{"compound": "Pb₂NbIrO₆", "space_group": "Fm3̄m, cubic", "method": "r2SCAN", "theoretical bandgap [eV]": 1.16}
{"compound": "Rb₆H₄ClF", "space_group": "C2/m, monoclinic", "method": "evGW0@r2SCAN", "theoretical bandgap [eV]": 6.13}
{"compound": "Bi₂AsS", "space_group": "R3̄m, rhombohedral", "method": "HSE06", "theoretical bandgap [eV]": 0.00}
{"compound": "CaAu₅Si₂", "space_group": "Immm, orthorhombic", "system": "+0.5% uniaxial strain parallel to [010]", "method": "HSE06", "theoretical bandgap [eV]": 0.00}
{"compound": "InAl₂B₂As₅", "space_group": "P1, triclinic", "system": "P1 chemical order, 63% hetero-pairs", "method": "r2SCAN", "theoretical bandgap [eV]": 0.90}
{"compound": "Ti₃VC₂P₂", "space_group": "P3̄m1, trigonal", "method": "HSEsol", "theoretical bandgap [eV]": 0.00}
{"compound": "NaTaF₆", "space_group": "P4₂/mcm, tetragonal", "method": "DD-r2SCANH", "theoretical bandgap [eV]": 12.09}
{"compound": "LiMoPO", "space_group": "Pmma, orthorhombic", "system": "+2.4% equibiaxial strain in (100)", "method": "WC", "theoretical bandgap [eV]": 0.00}
{"compound": "K2PbCd2Te4", "space_group": "C2/m", "system": "+2% uniaxial strain along [100], other dimensions held", "method": "HSE06", "theoretical bandgap [eV]": 1.72}
{"compound": "CdAs2", "space_group": "I4122", "system": "-1% biaxial strain in the (110) plane", "method": "PBEsol", "theoretical bandgap [eV]": 0.31, "measured": "unstrained CdAs2 (I4122): band gap = 1.0 eV (approximate value, crystalline)"}
{"compound": "V3GaO8", "space_group": "Cm", "system": "no spin", "method": "HSE06", "theoretical bandgap [eV]": 0.00}
{"compound": "ZnTe", "space_group": "R3m, rhombohedral", "method": "r2SCAN", "theoretical bandgap [eV]": 1.81, "measured": "ZnTe (F-43m): band gap = 2.26 eV (298 K)"}
{"compound": "La₄Rh₂Cu₃Au", "space_group": "Cm, monoclinic", "system": "+2% equibiaxial strain in (001)", "method": "MGGAC", "theoretical bandgap [eV]": 0.00}
{"compound": "CuCo₅", "space_group": "Cmmm, orthorhombic", "system": "+2.25% equibiaxial strain in (100)", "method": "HSE06", "theoretical bandgap [eV]": 0.00}
{"compound": "Sr3CaSe4", "space_group": "Pm-3m", "system": "+2.25% shear strain between [110] and [001]", "method": "HSE06@PBE", "theoretical bandgap [eV]": 3.04}
{"compound": "Cu₂BiSbS₂F₄", "space_group": "Amm2, orthorhombic", "method": "AM05", "theoretical bandgap [eV]": 1.85}
{"compound": "YNi₂", "space_group": "Fd3̄m, cubic", "method": "LDA (VWN)", "theoretical bandgap [eV]": 0.00}
{"compound": "InGaPSb", "space_group": "Pmmm, orthorhombic", "method": "PBEsol", "theoretical bandgap [eV]": 0.00}
{"compound": "CuAlSSe", "space_group": "I2₁2₁2₁, orthorhombic", "method": "PBEsol+U", "theoretical bandgap [eV]": 1.99}
{"compound": "Al₃BNP₃", "space_group": "Cm, monoclinic", "system": "+1% equibiaxial strain in (010)", "method": "r2SCAN", "theoretical bandgap [eV]": 0.42}
{"compound": "RhPdP", "space_group": "P4/nmm", "system": "on the lattice of RhPdAs", "method": "SCAN+rVV10", "theoretical bandgap [eV]": 0.00}
{"compound": "CuAlTe2", "space_group": "I-42d", "system": "-2.25% uniaxial strain along [001]", "method": "r2SCAN", "theoretical bandgap [eV]": 1.64, "measured": "unstrained CuAlTe2 (I-42d): band gap = 2.06 eV"}
{"compound": "K₂NaGeOF₅", "space_group": "I4mm, tetragonal", "method": "HSE06", "theoretical bandgap [eV]": 5.35}
{"compound": "PtNb₂S₄Se₂", "space_group": "C2/m, monoclinic", "system": "+2.4% (010) biaxial strain, out-of-plane dimension fixed", "method": "r2SCAN+D3(BJ)", "theoretical bandgap [eV]": 0.00}